First-principles data

Within rev-vdW-DF2, a single Ag adatom on bare ZrN(100) (remark: the same calculation in r2SCAN+rVV10 missed its lab check on barriers; the program warned about an electronic state) is found to have a hopping diffusion barrier in the easiest direction of 0.076 eV.

Within rev-vdW-DF2, an isolated H adatom on the fully condensed, siloxane-capped α-quartz SiO₂(0001) surface (remark: the same calculation in r2SCAN+rVV10 missed its lab check on barriers; the search for paths was incomplete) is found to have a hopping diffusion barrier in the easiest direction of 0.005 eV.

a lone Na adatom on the H-terminated diamond(111) surface, one H per top-layer C atom was studied in HSE06//r2SCAN+rVV10 (remark: the same calculation in r2SCAN+rVV10 missed its lab check on barriers; a barrier under about 0.01 eV isn't resolved), where its hopping diffusion barrier in the easiest direction equals 0.005 eV.

a single Mg adatom on Ru(10-10) was studied in r2SCAN+rVV10 (remark: this method missed its lab check on barriers; the slab's magnetism may be an artefact), where its hopping diffusion barrier in the easiest direction equals 0.144 eV and its hopping diffusion barrier in the second easiest direction equals 0.818 eV.

Within r2SCAN+rVV10, the Co monomer on Cu(111) with a quarter of the first-layer atoms replaced by Ge (remark: not checked against measurements; the added element's arrangement is assumed) is found to have a hopping diffusion barrier in the easiest direction of 0.063 eV.

Within r2SCAN+rVV10, Mg/Hf(0001) (single adatom) (remark: this method missed its lab check on barriers; the slab's magnetism may be an artefact) is found to have a hopping diffusion barrier in the easiest direction of 0.150 eV.

a Zr adatom on bare AlN(101̄0) was studied in GGA-PBEsol (remark: the same calculation in r2SCAN+rVV10 missed its lab check on barriers), where its hopping diffusion barrier in the easiest direction equals 1.157 eV and its hopping diffusion barrier in the second easiest direction equals 3.271 eV.

a single V atom adsorbed on the bare Ta-terminated θ-TaN(0001) surface was studied in rev-vdW-DF2 (remark: the same calculation in r2SCAN+rVV10 missed its lab check on barriers), where its hopping diffusion barrier in the easiest direction equals 0.125 eV.

a single Mn adatom on bare InAs(110) was studied in r2SCAN+rVV10 (remark: this method missed its lab check on barriers; the search for paths was incomplete; a lower site may have been missed; the adatom is metastable, as it's lower once it enters or rearranges the surface; it may sink or react before it hops), where its hopping diffusion barrier in the easiest direction equals 0.421 eV and its hopping diffusion barrier in the second easiest direction equals 1.099 eV.

a H adatom on bare MgO(100) was studied in GGA-PBEsol (remark: the same calculation in r2SCAN+rVV10 missed its lab check on barriers), where its hopping diffusion barrier in the easiest direction equals 0.543 eV.

Within r2SCAN+rVV10, a single Sb adatom on Rh(111) (remark: this method missed its lab check on barriers; the slab's magnetism may be an artefact) is found to have a hopping diffusion barrier in the easiest direction of 0.233 eV.

a single Ni atom adsorbed on the pristine β-Mo₂N(001) surface was studied in r2SCAN+rVV10 (remark: this method missed its lab check on barriers; the slab's magnetism may be an artefact), where its hopping diffusion barrier in the easiest direction equals 1.010 eV and its hopping diffusion barrier in the second easiest direction equals 1.010 eV.

a lone tantalum adatom on monolayer MoSe₂ was studied in r2SCAN+rVV10 (remark: this method missed its lab check on barriers; the adatom is metastable, as it's lower once it enters or rearranges the surface; it may sink or react before it hops), where its hopping diffusion barrier in the easiest direction equals 0.701 eV.

a Bi adatom on bare GaN(101̄0) was studied in HSE06//r2SCAN+rVV10 (remark: the same calculation in r2SCAN+rVV10 missed its lab check on barriers; assumes that the spin changes freely along the path), where its hopping diffusion barrier in the easiest direction equals 0.871 eV and its hopping diffusion barrier in the second easiest direction equals 1.472 eV.

Within r2SCAN+rVV10, an isolated ruthenium atom adsorbed on pristine monoclinic HfO₂(1̄11) (remark: this method missed its lab check on barriers; the search for paths was incomplete; a lower route may have been missed; the adatom is metastable, as it's lower once it enters or rearranges the surface; it may sink or react before it hops) is found to have a hopping diffusion barrier in the easiest direction of 1.173 eV and a hopping diffusion barrier in the second easiest direction of 1.271 eV.

Within HSE06//r2SCAN+rVV10, Zn_1/α-Al₂O₃(0001) (adatom on the bare support) (remark: the same calculation in r2SCAN+rVV10 missed its lab check on barriers) is found to have a hopping diffusion barrier in the easiest direction of 0.089 eV.

Within RPBE, a lone Ni adatom on Ni(111) strained biaxially by −3% (remark: not checked against measurements) is found to have a hopping diffusion barrier in the easiest direction of 0.081 eV.

Au/Zr(0001) (single adatom) was studied in r2SCAN+rVV10 (remark: this method missed its lab check on barriers; the slab's magnetism may be an artefact), where its hopping diffusion barrier in the easiest direction equals 0.148 eV.

Within rev-vdW-DF2, a single Ga adatom on the bare anatase TiO₂(101) surface (remark: the same calculation in r2SCAN+rVV10 missed its lab check on barriers) is found to have a hopping diffusion barrier in the easiest direction of 0.274 eV.

Within GGA-PBEsol, C/Os(0001) (single adatom) (remark: the same calculation in r2SCAN+rVV10 missed its lab check on barriers) is found to have a hopping diffusion barrier in the easiest direction of 0.915 eV.

a single B adatom on Re(0001) was studied in r2SCAN+rVV10 (remark: this method missed its lab check on barriers), where its hopping diffusion barrier in the easiest direction equals 0.515 eV.

Within GGA-PBEsol, Cu/Nb(100) (single adatom) (remark: the same calculation in r2SCAN+rVV10 missed its lab check on barriers) is found to have a hopping diffusion barrier in the easiest direction of 0.749 eV and a barrier for exchange with a surface atom of 0.974 eV.

Within rev-vdW-DF2, a single Fe adatom on bare W-terminated WC(0001) (remark: the same calculation in r2SCAN+rVV10 missed its lab check on barriers) is found to have a hopping diffusion barrier in the easiest direction of 0.328 eV.

Within rev-vdW-DF2, a Ni adatom on bare TiC(100) (remark: the same calculation in r2SCAN+rVV10 missed its lab check on barriers) is found to have a hopping diffusion barrier in the easiest direction of 0.104 eV.

Within RPBE, Au/Fe(100) (single adatom) (remark: the same calculation in r2SCAN+rVV10 missed its lab check on barriers) is found to have a hopping diffusion barrier in the easiest direction of 0.450 eV and a barrier for exchange with a surface atom of 0.832 eV.

an isolated Al adatom on strained Ta(110) (in-plane εxx = εyy = −1.5%) was studied in GGA-PBEsol (remark: not checked against measurements), where its hopping diffusion barrier in the easiest direction equals 0.334 eV.

a single Sb adatom on Pt(111) was studied in r2SCAN+rVV10 (remark: this method missed its lab check on barriers; the program warned about an electronic state), where its hopping diffusion barrier in the easiest direction equals 0.289 eV.

Within r2SCAN+rVV10, the Co monomer on Al(111) with a quarter of the first-layer atoms replaced by Ga (remark: not checked against measurements; the adatom is metastable, as it's lower once it enters or rearranges the surface; functionals disagree on its spin; the added element's arrangement is assumed) is found to have a hopping diffusion barrier in the easiest direction of 0.154 eV and a barrier for exchange with a surface atom of 0.135 eV.

Within r2SCAN+rVV10, a single Re adatom on monolayer 1T-HfS2 (remark: this method missed its lab check on barriers; may depend on the cell and k-mesh) is found to have a hopping diffusion barrier in the easiest direction of 0.733 eV.

a single Au adatom on Ir(111) under 1.5% of biaxial compression was studied in RPBE (remark: not checked against measurements), where its hopping diffusion barrier in the easiest direction equals 0.126 eV.

Within RPBE, B/Ag(100) (single adatom) (remark: the same calculation in r2SCAN+rVV10 missed its lab check on barriers; the saddle lies beneath the surface) is found to have a hopping diffusion barrier in the easiest direction of 0.786 eV.

a single C atom adsorbed on monolayer 1T-SnS₂ was studied in GGA-PBEsol (remark: the same calculation in r2SCAN+rVV10 missed its lab check on barriers; the adatom is metastable, as it's lower once it enters or rearranges the surface; it may sink or react before it hops), where its hopping diffusion barrier in the easiest direction equals 1.734 eV.